crystal & symmetry & system & functional & remark & ΔE_f [eV] \\
\hline
InGa4AsSb4 & Cm, No. 8 & neutral V_{Ga} defect (site 2 of 4), 30-atom simulation cell, with respect to the elemental phases & r²SCAN & doubtful & 2.35 \\
SnGe2SiSe8 & P-4, No. 81 & neutral Sn_{Si} defect, 48-atom simulation cell, with respect to the elemental phases & PBEsol & - & 0.44 \\
Ge5Si & P21 & neutral Ge vacancy (site 4 of 5), 24-atom cell, Si-rich & HSE06 & doubtful: it includes the strain energy of another functional's geometry & 2.89 \\
Y2Pt5Cu5 & Pmmm, No. 47 & neutral V_{Pt} defect (next to 4 Cu, 5 Pt and 3 Y), 24-atom simulation cell, with respect to the elemental phases & r²SCAN+SOC & doubtful: it includes the strain energy of another functional's geometry & 1.55 \\
Zr8C4N3O & R-3m & neutral Zr vacancy (next to 3 C and 3 N), 32-atom cell, from the pure elements & PBEsol & - & 6.39 \\
In3Ga4PAs6 & P1, No. 1 & neutral Ga_{As} defect (site 2 of 6), 28-atom simulation cell, with respect to the elemental phases & r²SCAN+rVV10 & - & 2.14 \\
MgTi5Ni6 & C2/m, No. 12 & neutral V_{Ti} defect (site 2 of 3), 24-atom simulation cell, with respect to the elemental phases & PET-OMat-S (machine-learned potential) & - & 1.98 \\
Ti3Fe8Pt & P3m1, No. 156 & neutral V_{Ti} defect (next to 12 Fe and 4 Ti), 36-atom simulation cell, with respect to the elemental phases & r²SCAN & doubtful & 3.86 \\
NiAgCu5 & I4mm, No. 107 & neutral Cu_{Ag} defect, 35-atom simulation cell, with respect to the elemental phases & PET-MAD-S 1.6 (machine-learned potential) & - & -0.25 \\
Hf2ZrFe4Ge4 & C2/m, No. 12 & neutral Zr_{Hf} defect, 33-atom simulation cell, with respect to the elemental phases & r²SCAN & doubtful: the cells may differ in a second way, such as a distortion that only some of them made, so their differences needn't come from the stated change & -0.44 \\
Mg2YBiO6 & R3 & neutral O vacancy (site 2 of 2), 40-atom cell, from the pure elements & SevenNet-l3i5 (machine-learned potential) & - & 2.66 \\
RuCo2Cu & P4/mmm, No. 123 & neutral V_{Cu} defect, 32-atom simulation cell, with respect to the elemental phases & r²SCAN & - & 1.69 \\
CrIn2Se4 & Imma, No. 74 & neutral In_{Cr} defect, 28-atom simulation cell, with respect to the elemental phases & HSE06 & doubtful: it includes the strain energy of another functional's geometry & 0.89 \\
Ta4WRu3 & I4/mmm, No. 139 & neutral V_{Ta} defect, 32-atom simulation cell, with respect to the elemental phases & HSE06 & doubtful: it includes the strain energy of another functional's geometry & 1.89 \\
LiTl2GaF6 & P-3m1 & neutral F vacancy, 30-atom cell, from the pure elements & PBEsol & - & 5.15 \\
La2Au3Zn6 & P31m & neutral Zn vacancy (8-fold site), 33-atom cell, from the pure elements & PET-OMat-S (machine-learned potential) & - & 0.73 \\
Ta2RuNiSi2 & R3m, No. 160 & neutral V_{Si} defect (4-fold site), 24-atom simulation cell, with respect to the elemental phases & LDA & doubtful: it includes the strain energy of another functional's geometry & 4.83 \\
In4Ga3AlP8 & Pm, No. 6 & neutral V_{Ga} defect (site 2 of 3), 32-atom simulation cell, with respect to the elemental phases & LDA & doubtful: it includes the strain energy of another functional's geometry & 4.20 \\
LaBi2AlO6 & R3, No. 146 & neutral V_{Bi} defect (site 1 of 2), 30-atom simulation cell, with respect to the elemental phases & MACE-MPA-0+D3(BJ) (machine-learned potential) & - & 4.39 \\
Hg5ZnTe6 & P3m1, No. 156 & neutral V_{Te} defect (site 6 of 6), 48-atom simulation cell, with respect to the elemental phases & MACE-MPA-0 (machine-learned potential) & - & 1.23 \\
Mg2Ir2Ga & P4/mbm & neutral Mg vacancy, 40-atom cell, from the pure elements & PBEsol & doubtful & 2.54 \\
Pt3CuAl6 & P3m1, No. 156 & neutral Pt_{i} defect, 40-atom simulation cell, with respect to the elemental phases & r²SCAN-L & doubtful: it includes the strain energy of another functional's geometry & -1.37 \\
LiFePb2O6 & R3, No. 146 & neutral V_{Pb} defect (site 2 of 2), 40-atom simulation cell, with respect to the elemental phases & optB88-vdW & doubtful: it includes the strain energy of another functional's geometry & 3.85 \\
CuBiSeTe & - & neutral Se_{Te} defect in a sheet, 32-atom simulation cell, with respect to the elemental phases & vdW-DF3-opt2 & doubtful: it includes the strain energy of another functional's geometry & -0.28 \\